Simulation summary

We ran RPBE on diffusion of the pair of substitutional Sn and a vacancy on Si sites along the (011) twin boundary in C54 TiSi2 (with a the shortest axis and c the longest) (remark: not checked against measurements) and found that its migration barrier E_m, [100] direction is 1.68 eV, its migration barrier E_m, [01-1] direction is 1.65 eV, its excess migration barrier over bulk for the easiest direction is 0.82 eV and its migration barrier in the easiest direction minus the bulk's, plus the segregation energy is -0.21 eV.

When Mn migration by the vacancy mechanism in Ti2CN (I41/amd) (an ordered alloy, on Ti's site, paired with a vacancy of Ti) is calculated with RPBE on r2SCAN geometries (remark: not checked against measurements; activation energies built on it missed their lab check), the 3D migration barrier is 3.72 eV and the highest saddle-point energy for solute jumps, relative to the most stable solute–vacancy pair is 2.67 eV.

We ran optB86b-vdW on r2SCAN geometries on interstitial Co diffusion in NbSi2 (P6222) (remark: not checked against measurements) and found that its activation energy for migration in the [100] direction is 2.43 eV, its 3D migration barrier is 2.47 eV and its dissolution energy of Co at the rate-limiting saddle point (reference: bulk cobalt) is 3.34 eV.

When Ag diffusing by the vacancy mechanism in ZrC (Fm-3m) (on Zr's site, paired with a vacancy of Zr) is calculated with optB86b-vdW on r2SCAN geometries (remark: not checked against measurements; a lower resting form isn't counted; an upper bound; a lower path may be missing; activation energies built on it missed their lab check), the 3D migration barrier is 4.28 eV and the highest saddle-point energy for solute jumps, relative to the most stable solute–vacancy pair is 3.39 eV.